compound & theory & remark & E$_{m}$ of the substitutional V–Ru vacancy pair along [1$\bar{2}$10] [eV] & E$_{m}$ of the substitutional V–Ru vacancy pair along [10$\bar{1}$$\bar{1}$] [eV] & V interstitial/interstitialcy migration energy, [1$\bar{2}$10] direction [eV] \\
\hline
diffusion of V along the (10$\bar{1}$2)[1$\bar{2}$10] symmetric tilt GB in hcp Ru & r²SCAN & this method missed its lab check & 2.33 & 2.61 & 0.48 \\